monoclinic Cr2GaRbO8 (C2/m), Nb substitutional on Cr, 1 in every 6 substituted; TASK; total magnetic moment per cell: 0.996 Bohr magnetons; max. atomic spin moment ms: 0.751 Bohr magnetons
monoclinic ZnAg2SiO4 (Pc), Ru substitutional on Ag (site 2 of 2), 12.5% Ru-doped; DFT (LDA); total magnetic moment per cell: 3.001 Bohr magnetons; max. atomic spin moment ms: 2.379 Bohr magnetons
Li3TaO4 (C2/m), neutral O vacancy (next to 5 Li and 1 Ta), 48-atom cell; optB88-vdW; total magnetic moment per cell: 0.001 Bohr magnetons; max. atomic spin moment ms: 0.000 Bohr magnetons
MoO3-II (P21/m), Bi substituting for Mo, 1 in 8; SOGGA11; total magnetic moment per cell: 1 Bohr magnetons; max. atomic spin moment ms: 0.738 Bohr magnetons
Ni3O8 (R-3), N substituting for O (4-fold site), 1 in 24; HISS (remark: not the ground state); total magnetic moment per cell: 11 Bohr magnetons; max. atomic spin moment ms: 1.655 Bohr magnetons
β-silicon nitride, Pd substitutional on Si, 1 in every 18 substituted; DFT-PBEsol; total magnetic moment per cell: 2 Bohr magnetons; max. atomic spin moment ms: 0.634 Bohr magnetons
In3Al3B2N8 (Cmm2), Pb substituting for In (site 2 of 2), 1 in 6; r2SCAN+rVV10 (remark: doubtful); total magnetic moment per cell: 0.500 Bohr magnetons; max. atomic spin moment ms: 0.083 Bohr magnetons
cotunnite hafnium oxide (Pnma), Cu substitutional on Hf, 1 in every 16 substituted; DFT-r2SCAN (remark: doubtful); total magnetic moment per cell: 1 Bohr magnetons; max. atomic spin moment ms: 0.923 Bohr magnetons
orthorhombic CuBa2F6 (Cmce), neutral vacancy on the F sublattice (12-fold site), supercell size: 36 atoms; r2SCAN+D3(BJ)-ATM; total magnetic moment per cell: 3 Bohr magnetons; max. atomic spin moment ms: 0.633 Bohr magnetons
C-type scandium oxide, Gd substitutional on Sc (site 1 of 2), 1 in every 16 substituted; DFT-r2SCAN; total magnetic moment per cell: 7 Bohr magnetons; max. atomic spin moment ms: 6.896 Bohr magnetons
tetragonal spinel GeCu2O4, Mo substitutional on Cu, 1 in every 8 substituted; DFT-r2SCAN (remark: doubtful: the moment doesn't fit the electron count, so bands are partly filled on this k-mesh); total magnetic moment per cell: 2.287 Bohr magnetons; max. atomic spin moment ms: 1.709 Bohr magnetons
alpha-beryllium oxide, Sb substitutional on Be, 1 in every 24 substituted; DFT-PBEsol; total magnetic moment per cell: 0.999 Bohr magnetons; max. atomic spin moment ms: 0.279 Bohr magnetons
monoclinic cesium trifluoromethoxide (P2_1/c), N substitutional on O, 1 in every 4 substituted; DFT-PBEsol; total magnetic moment per cell: 1 Bohr magnetons; max. atomic spin moment ms: 0.423 Bohr magnetons
cubic SnHfSrRaO6 (F-43m), In substitutional on Hf, 1 in every 4 substituted; DFT-PBEsol (remark: doubtful: the cell isn't fully relaxed); total magnetic moment per cell: 0.005 Bohr magnetons; max. atomic spin moment ms: 0.001 Bohr magnetons
monoclinic sodium orthothioborate (C2/c), Cl substitutional on S (site 2 of 2), 1 in every 12 substituted; DFT-r2SCAN; total magnetic moment per cell: 1 Bohr magnetons; max. atomic spin moment ms: 0.298 Bohr magnetons
GaAl5P4As2 (P3m1), neutral P vacancy (site 4 of 4), 36-atom cell; r2SCAN+D4 (remark: doubtful); total magnetic moment per cell: 1 Bohr magnetons
tetragonal CuAgCs2Br6 (I4/mmm), Ba substitutional on Cs, 12.5% Ba-doped; r2SCAN0; total magnetic moment per cell: 0.998 Bohr magnetons; max. atomic spin moment ms: 0.146 Bohr magnetons
tetragonal ZnCdMg2S4 (I-42m), Bi substitutional on Cd, 1 in every 4 substituted; N12 (remark: doubtful); total magnetic moment per cell: 0.183 Bohr magnetons; max. atomic spin moment ms: 0.052 Bohr magnetons
tetragonal ZnAg2Cl4 (I-4), neutral vacancy on the Cl sublattice, supercell size: 35 atoms; DFT-r2SCAN; total magnetic moment per cell: 1 Bohr magnetons; max. atomic spin moment ms: 0.118 Bohr magnetons
tetragonal AlGaIn2As4 (I-42m), Pb substitutional on Ga, 1 in every 5 substituted; DFT-HSE06 (remark: doubtful); total magnetic moment per cell: 1 Bohr magnetons
trigonal Ga2InPAs2 (P3m1), C substitutional on P (site 2 of 2), 1 in every 8 substituted; DFT-HSE06 (remark: doubtful); total magnetic moment per cell: 0.000 Bohr magnetons; max. atomic spin moment ms: 0.000 Bohr magnetons
Ga5AlAsSb5 (P3m1), neutral Ga vacancy (site 2 of 5), 36-atom cell; CAM-B3LYP; total magnetic moment per cell: 1 Bohr magnetons; max. atomic spin moment ms: 0.149 Bohr magnetons
ramsdellite-type titanium dioxide, Ca substitutional on Ti, 12.5% Ca-doped; N12; total magnetic moment per cell: 1.999 Bohr magnetons; max. atomic spin moment ms: 0.648 Bohr magnetons
rhombohedral LuLiC2O6 (R-3), Ti substitutional on Lu, 1 in every 4 substituted; PBEsol+SOC; total magnetic moment per cell: 0.999 Bohr magnetons; max. atomic spin moment ms: 0.881 Bohr magnetons; magnitude of the largest atomic orbital magnetic moment: 0.351 Bohr magnetons